Calculated properties

Task: estimate the DFT (r2SCAN) result for the [1-10] Σ3 asymmetric tilt GB of face-centered cubic Ag, boundary plane (55-1)/(117) (remark: a lower structure may exist).
Answer: min. Ag-Ag interatomic distance, d_min 2.78 angstrom